DFT results

Q: What does PET-OMat-S (machine-learned potential) give for Ru replacing Fe (RuFe) in Fe2PtNi (I4/mmm, No. 139) (1/16 substitution)?
A: The substitution energy E_sub is 0.65 eV.

Q: What does GGA-PBEsol give for W replacing Hf (WHf) (4-fold site) in Hf3NbCN2 (I4mm, No. 107) (1/15 substitution)?
A: The substitution energy E_sub is 1.61 eV.

Task: estimate the r²SCAN result for the (11-20) surface of RuPtAl4 (R-3m) (4.1 Å film).
Answer: avg. NN distance r_NN 2.438 Å, slab thickness between the outermost nuclei 2.124 Å and smallest interatomic separation 2.411 Å

Task: estimate the WC result for a neutral Nb-on-Te antisite (NbTe) in Ag3NbSe2Te2 (Cmm2, No. 35) (32-atom simulation cell, with respect to the elemental phases) (remark: doubtful: it includes the strain energy of another functional's geometry).
Answer: formation energy 5.37 eV

Q: What does GGA-PBEsol give for Cs5H4Br (C2/m, No. 12)?
A: The enthalpy of formation is -0.53 eV per atom.

Task: estimate the GGA-PBEsol result for Mn replacing Ni (MnNi) in NiAgCu2Al6 (P3m1, No. 156) (1/4 substitution).
Answer: substitution energy E_sub 0.53 eV

Task: estimate the r2SCAN+SOC result for Y2SiSe (P4/mmm).
Answer: near-Fermi-level density of states (DOS, window half-width ≈ 0.4 eV) 0.217 states/eV per atom

Task: estimate the GGA-PBEsol result for Ti2NbSi6(001) surface (C222, No. 21) (6.6 Å thick).
Answer: surface energy σ 2.22 J/m²

Task: estimate the DD-r2SCANH result for NaSr2TlCl6 (R3, No. 146).
Answer: computed max. energy gap near E_F 7.221 eV and computed energy separation between the highest filled and lowest empty states 7.221 eV

Task: estimate the WC result for Ti3Ge(110) surface (Cmcm, No. 63) (10.0 Å thick) (remark: doubtful: it includes the strain energy of another functional's geometry).
Answer: surface energy σ 2.20 J/m²

Q: What does r²SCAN give for the (110) surface of MgHfPt2Sb2 (I-42d) (11.1 Å film)?
A: The work function φ is 4.20 eV.

Task: estimate the MEAM (force field) result for VNi8 (I4/mmm, No. 139).
Answer: wavenumber of the lowest-lying optical phonon at the Brillouin zone centre (negative if imaginary) 159.0 cm⁻¹

Task: estimate the TM result for neutral interstitial Al (Al_i) in Ag7Al (Fm-3m, No. 225) (32-atom simulation cell).
Answer: near-Fermi-level density of states (DOS, window half-width ≈ 0.4 eV) 0.290 states/eV per atom

Task: estimate the r2SCAN+D3(BJ)-ATM+SOC result for the (100) surface of Mg2HgZnS4 (I-42m) (5.7 Å film) (remark: doubtful: it includes the strain energy of another functional's geometry).
Answer: surface energy σ 1.09 J/m²

Task: estimate the r2SCAN+D3(BJ) result for ZrSnS4 (C2/m).
Answer: a 13.51 Å, lattice parameter b 3.660 Å and unit cell dimension c 12.76 Å

Q: What does r²SCAN give for Co replacing Zn (CoZn) in ZrZnInAl (Pmmm, No. 47) (1/8 substitution)?
A: The a is 4.135 Å, the lattice parameter b is 4.165 Å, the unit cell dimension c is 4.241 Å, the mean dopant–neighbour distance over the 12 closest atoms is 2.918 Å and the atomic volume change ΔΩ/Ω_0 is -0.418 %.

Task: estimate the HSE result for the (010) surface of Fr2Zn2Te3 (C2/m) (8.9 Å film) (remark: doubtful: the cells may differ in a second way, such as a distortion that only some of them made, so their differences needn't come from the stated change).
Answer: electron affinity χ 2.38 eV

Q: What does PET-OMat-S (machine-learned potential) give for NiAlS2 (I-42d, No. 122)?
A: The B_0 is 86 GPa.

Q: What does r²SCAN give for a neutral Ta-on-Se antisite (TaSe) in Ta3In2Se6 (C2, No. 5) (33-atom simulation cell)?
A: The near-Fermi-level density of states (DOS, window half-width ≈ 0.4 eV) is 0.277 states/eV per atom.

Q: What does HSE03 give for Ta replacing Y (TaY) in 2H delafossite YCuO2 (x_Ta = 25%)?
A: The computed max. energy gap near E_F is 0.673 eV, the computed energy separation between the highest filled and lowest empty states is 0.547 eV, the total spin moment m_s of the cell is 0.000 μ_B and the maximum site-projected spin moment is 0.001 μ_B.
Experiment gives undoped YCuO2 (phase not stated) an optical gap of 3.5 eV.

Task: estimate the SCAN+rVV10 result for Zn3P2O8 (P-1, No. 2) (remark: doubtful: it includes the strain energy of another functional's geometry).
Answer: enthalpy of formation -2.20 eV per atom
Measurements on Zn3P2O8 (phase not stated) find a formation enthalpy of -2892 kJ/mol, or -2.306 eV/atom (298 K).

Task: estimate the BEEF-vdW result for a neutral S monovacancy (VS) (site 7 of 7) in Hf2Sn2S7Se (Pm, No. 6) (24-atom simulation cell, with respect to the elemental phases) (remark: doubtful: it includes the strain energy of another functional's geometry).
Answer: formation energy 1.76 eV

Q: What does HSE give for neutral interstitial As (As_i) in In4Al3AsSb6 (Cm, No. 8) (42-atom simulation cell) (remark: doubtful: the moment doesn't fit the electron count, so bands are partly filled on this k-mesh)?
A: The computed max. energy gap near E_F is 0.985 eV, the computed energy separation between the highest filled and lowest empty states is 0.000 eV, the total spin moment m_s of the cell is 0.719 μ_B and the maximum site-projected spin moment is 0.085 μ_B.

Q: What does HSE give for a neutral Al monovacancy (VAl) in AgAlGeS4 (I-4, No. 82) (35-atom simulation cell) (remark: doubtful: the run may have ended in a false, metastable or unconverged electronic or spin state)?
A: The computed max. energy gap near E_F is 3.086 eV and the computed energy separation between the highest filled and lowest empty states is 0.000 eV.

Q: What does r2SCAN+rVV10 give for La2NiGa6(111) surface (Fm-3m, No. 225) (10.2 Å thick)?
A: The near-Fermi-level density of states (DOS, window half-width ≈ 0.2 eV) is 0.518 states/eV per atom.

Q: What does GGA-PBEsol give for Au7Ag2In2(110) surface (C2/m, No. 12) (12.4 Å thick)?
A: The computed E_g is 0.00 eV.

Q: What does GGA-PBEsol give for Ni7Ru (P-6m2, No. 187)?
A: The enthalpy of formation is 0.08 eV per atom.

Task: estimate the HSE result for BaPdGa (P63/mmc, No. 194).
Answer: near-Fermi-level density of states (DOS, window half-width ≈ 0.4 eV) 0.674 states/eV per atom

Task: estimate the r²SCAN result for Zr substituting for Nb in Nb3Sb (Pm-3n) (1 in 24).
Answer: a 5.291 Å, mean dopant–neighbour distance over the 14 closest atoms 3.094 Å and atomic volume change ΔΩ/Ω_0 0.757 %

Task: estimate the PBEsol+SOC result for the (110) surface of Zr2TiCu (P4/mmm) (10.8 Å film) (remark: doubtful).
Answer: near-Fermi-level density of states (DOS, window half-width ≈ 0.2 eV) 1.353 states/eV per atom

Q: What does WC give for BaCa3Zn2N2Sb2 (Pm, No. 6)?
A: The volume per atom is 23.1 Å3/atom.

Q: What does LDA give for Ba4Ag2Ga (R-3m, No. 166)?
A: The near-Fermi-level density of states (DOS, window half-width ≈ 0.4 eV) is 0.778 states/eV per atom.